DFT results

When a Ti-site vacancy (V_Ti) in titanium disilicide in Cmcm is calculated with PBEsol + dilute-defect thermodynamics (remark: not checked against measurements), the effective energy of formation of the defect at low temperature, stoichiometric crystal is 1.03 eV.

When an Al antisite on the Ni site (Al_Ni) in Ni5Al3 in Cmmm (the 4h Ni site, with the a axis shorter than b) is calculated with PBEsol + dilute-defect thermodynamics (remark: not checked against measurements), the effective energy of formation of the defect at low temperature, stoichiometric crystal is 1.54 eV.

When Cu on Al's site in Cu3Al in Pmmn (with the a axis shorter than b) is calculated with RPBE + dilute-defect thermodynamics (remark: not checked against measurements), the effective energy of formation of the defect at low temperature, stoichiometric crystal is 0.33 eV.

When an Al antisite on the Pt site (Al_Pt) in Pt2Al3 in P-3m1 is calculated with RPBE + dilute-defect thermodynamics (remark: not checked against measurements), the effective energy of formation of the defect at low temperature, stoichiometric crystal is 1.62 eV.

We ran PBEsol + dilute-defect thermodynamics on a Ti-site vacancy (V_Ti) in Al2Ti in Cmmm (with b the longer of the a and b axes) (remark: not checked against measurements) and found that its effective energy of formation of the defect at low temperature, stoichiometric crystal is 1.39 eV.

When Mo vacancy in Al8Mo3 in C2/m (the 4i Mo site, cell with β = 101°) is calculated with r²SCAN + dilute-defect thermodynamics (remark: not checked against measurements), the effective energy of formation of the defect at low temperature, stoichiometric crystal is 2.07 eV.

We ran PBEsol + dilute-defect thermodynamics on Y vacancy in Al3Y in P63/mmc (remark: not checked against measurements) and found that its effective energy of formation of the defect at low temperature, stoichiometric crystal is 1.88 eV.

We ran RPBE + dilute-defect thermodynamics on the Si self-interstitial (Si_i) in lutetium monosilicide in Cmcm (remark: not checked against measurements) and found that its effective energy of formation of the defect at low temperature, stoichiometric crystal is 3.20 eV.

We ran PBEsol + dilute-defect thermodynamics on a Zr-site vacancy (V_Zr) in ZrAl in Cmcm (remark: not checked against measurements) and found that its effective energy of formation of the defect at low temperature, stoichiometric crystal is 2.99 eV.

We ran RPBE + dilute-defect thermodynamics on a Ru-site vacancy (V_Ru) in Ru2Si in Pnma (4c ruthenium site, first neighbor a silicon atom 2.44 Å away) (remark: not checked against measurements) and found that its effective energy of formation of the defect at low temperature, stoichiometric crystal is 1.38 eV.

We ran r²SCAN + dilute-defect thermodynamics on the Os self-interstitial (Os_i) in Os2Al3 in I4/mmm (remark: not checked against measurements) and found that its effective energy of formation of the defect at low temperature, stoichiometric crystal is 7.20 eV.

We ran RPBE + dilute-defect thermodynamics on a Si antisite on the Ti site (Si_Ti) in titanium monosilicide in Pnma (remark: not checked against measurements) and found that its effective energy of formation of the defect at low temperature, stoichiometric crystal is 3.22 eV.